First-principles data

## TaSbNbAsO₁₀ (space group Amm2, orthorhombic)
MACE-MPA-0 (machine-learned potential) results
remark: doubtful: the cell and its end members may not have kept one structure
energy of mixing from Ta2NbAsO10 and Sb2NbAsO10 in the Amm2 structure: 8.846 meV/atom